Simulation summary

crystal; space group; system; functional; total magnetic moment per atom [μB per atom]; measured
CrCuSeTe; P3m1; +1.6% uniaxial strain along [0001], other dimensions held; DFT-PBEsol; 0.76; -
monoclinic NiPS4; C2/m, monoclinic; -; r2SCAN+rVV10; 0.17; -
orthorhombic SbVCl4I4; Pmmm, orthorhombic; -; PBE+D3(BJ); 0.09; -
orthorhombic Lu3CoO6; Cmc21, orthorhombic; -; DFT-r2SCAN; 0.40; -
rhombohedral CrTiCN; R3m, rhombohedral; -; DFT-PBEsol; 0.46; -
monoclinic Li2Mn3TaO8; C2/m, monoclinic; -; DFT-PBE; 0.28; -
Ni; Fm-3m; -0.8% uniaxial strain along [001]; DFT-PBE; 0.64; unstrained Ni (Fm-3m): saturation moment per atom 0.616 μB (near 0 K)
monoclinic Na2CuF4; P21/c, monoclinic; -; PBE+D3(BJ); 0.14; -